Formula & Symmetry & Case & Theory & Remark & Result \\
\hline
Mo(111) with adsorbed MoI$_{3}$ & - & - & detailed balance with unit sticking on optB88-vdW//rev-vdW-DF2 & the same calculation in rev-vdW-DF2 missed its lab check on binding energies & common logarithm of the desorption rate coefficient k$_{des}$ in s⁻¹ at 200 °C -68.8; common logarithm of the desorption rate coefficient k$_{des}$ in s⁻¹ at 300 °C -53.7; common logarithm of the desorption rate coefficient k$_{des}$ in s⁻¹ at 400 °C -43.0 \\
amorphous Al$_{2}$O$_{3}$ surface at a coverage of 7.2 OH per nm² & - & surface Al atom (bonded to 5 O, and to O of the adsorbate; 2.0 Å below the adsorbate-free surface's top heavy atom) beside intact adsorbed MeCHO, coverage 0.90 per nm² & HSE06 ΔSCF on r2SCAN+rVV10 geometries & one small patch, and a learned potential made the glass; the surface is metastable, as it has a lower form; its calibration, in a metal, may not carry over; at best metastable, as a reacted form is lower & BE(Al 2p3/2) relative to E$_{vac}$ of the surface prior to adsorption (single-line experimental calibration) 79.85 eV \\
clean m-ZrO$_{2}$(-111) & - & recoil ejection of O from the surface, kick along the outward normal to the O atom, which has 3 O-Zr bonds to the surface and lies 0.45 Å below the highest atom, 1.33 nm² cell at 0 K, one trajectory after a recoil of 10.53 eV & r2SCAN molecular dynamics & - & outward z-displacement of O at time 4.86 fs 0.54 Å; outward z-displacement of O at time 10.25 fs 1.07 Å; outward z-displacement of O at time 15.64 fs 1.51 Å; outward z-displacement of O at time 23.83 fs 2.04 Å; outward z-displacement of O at time 33.71 fs 2.57 Å; outward z-displacement of O at time 43.21 fs 3.00 Å \\
gaseous C2F5CN & - & name: pentafluoropropionitrile & ωB97M-V//ωB97X-D3(BJ) & - & C 2p content of the strongly stretched anion's excess-electron orbital 42 %; F 2p content of the strongly stretched anion's excess-electron orbital 31 %; N 2p content of the strongly stretched anion's excess-electron orbital 18 %; share of the extra electron's orbital in the much stretched anion that lies outside the free atoms' occupied shells 5 %; root-mean-square radius of the extra electron's orbital in the much stretched anion 1.7 Å \\
titanium nitride (TiN) & Fm-3m & [11-2]-oriented open step on the nitrogen-terminated (111) face, unreconstructed, one layer high, from the vicinal (375) surface with terraces 7.4 Å wide, lowest-energy edge termination in PBEsol at midway chemical potentials, whose least coordinated atom is N with 3 neighbours, with 1 fewer N atom per period than the crystal and its terraces would have & r2SCAN+rVV10 on rescaled PBEsol geometries & this method missed its lab check; the unreconstructed terrace may be unstable against steps & formation energy per step period at the center of the chemical potential range bounded by the pure elements -1022 meV; step energy per unit length at chemical potentials midway between the pure-element limits -197.1 meV/Å; step energy per repeat unit under Ti-rich conditions (Δμ_Ti = 0 relative to elemental Ti) -3068 meV; step energy per repeat unit under N-rich conditions (Δμ_N = 0 relative to elemental N) 1024 meV \\
CO* → C* + O* on CO-precovered Ru(10-15) (8.9 CO/nm²) & - & 1.35 nm² cell & harmonic transition-state theory on rev-vdW-DF2 & this method missed its lab check on clean surfaces' barriers; the layer rearranges into a higher form than its reference, and a lower one may exist; the search may have missed a lower arrangement of the layer & 200 °C forward rate constant, log10(k/s⁻¹) 0.9; 300 °C forward rate constant, log10(k/s⁻¹) 3.0; 400 °C forward rate constant, log10(k/s⁻¹) 4.4; log10 of the reverse rate constant in s⁻¹ at 300 °C, per site at unit coverages 4.7 \\
hydrogen-covered (000-1) face of 4H-SiC with bilayer-high surface steps & - & reaction SiH3(g) + H* → SiH4(g) (abstraction by a radical) at a surface Si atom at a step's edge, 2.62 nm² cell & r2SCAN+rVV10 & - & Bader atomic charge Q(H) of the reacting atom in the transition-state structure -0.49 e \\
ordered In$_{0.75}$Al$_{0.25}$As & P-43m & substitutional boron impurity at the aluminum site, an ordered alloy, in the growth that favours it most, with chemical potentials relative to the elements of -0.24 eV for B and -1.22 eV for Al & r2SCAN+rVV10 with HSE06 band edges & not checked against measurements & defect formation energy at the valence band maximum (q = 0) 1.44 eV; defect formation energy E^f for a mid-gap Fermi level 1.44 eV \\
Cl interstitial in amorphous In-Zn-O (In:Zn = 1:3) & - & at a site where it rests at charge -1 as a chloride ion, with Cl bonded to Zn at 2.37 Å, Zn at 2.56 Å, Zn at 2.73 Å, Zn at 2.74 Å, Zn at 2.79 Å, Zn at 2.84 Å, Fermi level at the conduction band minimum, against ½Cl2 & DD-PBE0 & a learned potential made the glass; not checked against measurements; one site in one model; includes a lasting rearrangement of the glass & formation energy at charge -1 -0.22 eV \\
the reaction CH3NH2* → CH3NH* + H* on Al-terminated θ-CuAl2(001) & - & - & RPBE//rev-vdW-DF2 & - & barrier height from the adsorbed reactant to the transition state 1.00 eV; apparent activation energy relative to the gas-phase reactant 0.36 eV \\
gallium oxide (Ga$_{2}$O$_{3}$) & C2/m & β-gallia-type structure, axes b < c < a, β = 104°, in uniaxial strain normal to (100), lateral lattice held & DFT-r2SCAN & past the first instability in r2SCAN & volume change at 9% tensile strain 9.0 %; volume change at 9.8% tensile strain 9.7 %; volume change at 10.5% tensile strain 10.5 %; volume change at 12% tensile strain 12.0 % \\
amorphous In-Ga-Zn oxide (In:Ga:Zn = 4:1:1) & - & Ga atom (bonded to 4 O; 2.37 Å from the defect) at interstitial H (charge -1; as a hydroxyl; nearest metals Ga at 2.4 Å, In at 2.6 Å, In at 2.7 Å, In at 2.8 Å and In at 3.2 Å) & HSE06 on r2SCAN geometries & such values missed their lab check; a learned potential made the glass; metals trap two of the electrons, and in HSE06 such forms are almost never as stable as charge +1; includes a lasting rearrangement of the glass; the sign means little, as η is near 1 & ⁷¹Ga quadrupolar coupling constant C_Q -18.8 MHz \\
β-Si$_{3}$N$_{4}$(0001) with NH$_{2}$ and NH coverages of 6.0 and 6.0 nm⁻² & - & band of the Si-N stretch of NH2 bonded to Si (mixed with the motion of the slab's own bonds; rock of NH2 bonded to Si; one mode per cell) at the reacting site after the step N-MoF5* + N2H4 → N-MoF4(NHNH2)* + HF (earlier: MoF6 binds at N-H and loses F as HF; one surface proton had also moved), 1.5 nm² cell & DFT-PBEsol & not checked against measurements; the product may have lower forms; rough, from few k-points & absolute IR intensity A per cell (E ∥ surface, both directions summed) 120 km/mol \\
electron-induced dipolar dissociation of gaseous MoFCl$_{3}$ into Cl⁻ and MoFCl$_{2}$⁺ & - & - & PBE0-D3(BJ)//ωB97X-D3(BJ) & not checked against measurements & thermochemical threshold at 0 K 8.96 eV \\
the aqueous cleavage of the Si-O bond of Si(OH)2F-OSi(OH)3 (a cluster model of SiO2) by H2O2 (keeping its O-O bond) & - & 3 further explicit waters, etchant at 1 mol/L, associative path & LC-ωPBE-D3(BJ)/SMD//B3LYP-D4 & this method missed its lab check & Gibbs free energy of activation ΔG‡ at 25 °C for the greatest climb from the reactants or any previously reached minimum 82.4 kJ mol⁻¹; log10 of the reaction rate per bond in 1/s from the Eyring equation at 25 °C with 1 M etchant -1.6 \\
reaction Me-amd* → CH3CNCH3* + CH3N* on Al-terminated RuAl(100) & - & Me-amd: N,N'-dimethylacetamidinate & harmonic transition-state theory on rev-vdW-DF2 & this method missed its lab check on barriers & 200 °C forward rate constant, log10(k/s⁻¹) 0.7; 300 °C forward rate constant, log10(k/s⁻¹) 2.8; 400 °C forward rate constant, log10(k/s⁻¹) 4.2; log10 of the reverse rate constant in s⁻¹ at 300 °C, per site at unit coverages 8.0 \\
amorphous phase of In-Ga-Zn-O with 1:3:2 cation stoichiometry & - & O atom (neighbours Ga at 1.82 Å (which has 4 O), Zn at 1.94 Å (4 O), Zn at 1.98 Å (4 O); 2.89 Å from the defect) at an O vacancy (charge +2; the missing O was bonded to 3 Ga; nearest metals Ga at 2.3 Å, Ga at 2.6 Å, Ga at 2.8 Å, Ga at 2.8 Å and Zn at 2.9 Å) & LAK ΔSCF on r2SCAN geometries & not checked against measurements; a learned potential made the glass; without the cell's charged background, about 0.2 eV higher per unit of positive charge & ΔBE(O 1s) relative to the O mean in the defect-free film 0.15 eV \\
InGaZnO$_{4}$ in the amorphous phase & - & Zn atom (bonded to 4 O; 3.95 Å from the defect) at an O vacancy holding two H (charge 0; as two H on metals; the missing O was bonded to 2 In, 1 Ga and 1 Zn; nearest metals In at 2.1 Å, Zn at 2.2 Å, Ga at 2.3 Å, In at 2.6 Å and Zn at 3.0 Å) & DFT-r2SCAN & not checked against measurements; a learned potential made the glass; with the core hole its sign may differ & Zn 1s XPS binding energy shift (initial-state approximation) referenced to the mean of all Zn sites in the defect-free film -0.31 eV; Zn 1s BE shift (initial state only, same atom, defective minus pristine) -0.33 eV \\
bulk AlF$_{3}$ crystal & R-3c & etch reaction AlF3(s) + C2H6(g) → AlF2(C2H5)(g) + HF(g) & rev-vdW-DF2//r2SCAN+rVV10 & only r2SCAN+rVV10 has a lab check's verdict & overall reaction energy per removed atom 4.59 eV \\
substitutional Ge at the Ir site 0.6 Å below the Si-terminated IrSi(011) surface & - & axes b < a < c, Ge relaxes off the site & RPBE on rescaled rev-vdW-DF2 geometries & the same calculation in rev-vdW-DF2 missed its lab check on pure metals; metastable, as the impurity lies lower away from the site; reference state: a whole plane shifted sideways, so it may depend on the slab's size & ΔE$_{seg}$ (this site minus the equivalent site at 3.5 Å depth) -1.13 eV \\
CH$_{2}$CHCH$_{2}$ adlayer on Si-terminated MnP-type RhSi(011) (b < a < c) & - & 1.58 nm² cell & rev-vdW-DF2 & not checked against measurements; a forced packing, past saturation & mean reaction energy per adsorbate for forming the adlayer from CH$_{4}$(g) and H$_{2}$(g), at 8.2 nm⁻² 3.54 eV \\
amorphous In-Ga-Zn oxide (In:Ga:Zn = 2:1:3) & - & O atom (bonded to 2 In and 1 Ga; 2.87 Å from the defect) at an O vacancy holding one H (charge -1; as H on metal; the missing O was bonded to 1 In, 1 Ga and 2 Zn; nearest metals In at 1.9 Å, Ga at 1.9 Å, Zn at 2.4 Å, Zn at 2.4 Å and Zn at 3.4 Å) & DFT-r2SCAN & such values missed their lab check; a learned potential made the glass; it may ionize in a larger cell; metals trap two of the electrons, and in HSE06 such forms are almost never as stable as charge +1 & ¹⁷O NMR quadrupolar coupling parameter C_Q 4.35 MHz; asymmetry parameter η of the electric field gradient tensor 0.36 \\
diamond cubic Si & Fd-3m & Mg on Si's site, charge -2, Td symmetry, atom: the defect's Mg, with 4 Si as neighbours & DFT-r2SCAN & - & highest local vibrational mode (LVM) frequency with only this atom allowed to move 313 1/cm; Einstein wavenumber along the intermediate principal axis (all other atoms fixed) 313 1/cm; Einstein wavenumber along the softest principal axis (all other atoms fixed) 307 1/cm; Einstein wavenumber ν̃_E in the stiffest direction with the remaining atoms held fixed (supercell of 64 sites, one k-point) 326 1/cm \\
single gas-phase pair of neutral Sc and Tl atoms & - & lowest electronic state found, relative to the separate atoms & scalar-relativistic r2SCAN & not checked against measurements; lacks spin-orbit coupling, which matters here & pair potential V(r) at r = 1.6 Å 17.62 eV; pair potential V(r) at r = 1.8 Å 7.996 eV; pair potential V(r) at r = 2 Å 3.196 eV; pair potential V(r) at r = 2.2 Å 0.733 eV; pair potential V(r) at r = 2.4 Å -0.562 eV; pair potential V(r) at r = 2.6 Å -1.142 eV \\